1. Pd$_{5}$Li$_{2}$Sb (I4/mmm): DFT-r2SCAN formation energy -0.40 eV/atom